## Sn$_{2}$BaS$_{5}$ [No. 56], r2SCAN+rVV10 optimized structure
r2SCANh results
calculated smallest direct gap: 2.62 eV

## B27-titanium monoboride
AM05 results
E$_{f}$: -0.89 eV atom⁻¹
experiment: formation enthalpy = -160 kJ/mol (298 K)